Si4 Ta3 Zr2 (P2₁/c) | r²SCAN | modulus of rigidity: 122 GPa | E: 302 GPa | Poisson's ratio (μ): 0.23 | density: 9.36 g/cm^3 | B: 189 GPa | elastic anisotropy (universal index): 0.07
ordered Ag₂Te₀.₅S₂.₅ (I4/m) | r²SCAN | modulus of rigidity: 23.1 GPa | E: 62.7 GPa | Poisson's ratio (μ): 0.36 | density: 6.14 g/cm^3 | B: 69.8 GPa | elastic anisotropy (universal index): 0.53
Ag2 Sn4 Sr3 (C2/m) | r²SCAN | modulus of rigidity: 23.3 GPa | E: 59.5 GPa | Poisson's ratio (μ): 0.28 | density: 6.03 g/cm^3 | B: 43.6 GPa | elastic anisotropy (universal index): 0.72
YZrIr (Pnma) | r²SCAN | modulus of rigidity: 31.9 GPa | E: 87.2 GPa | Poisson's ratio (μ): 0.37 | density: 9.21 g/cm^3 | B: 110 GPa | elastic anisotropy (universal index): 0.26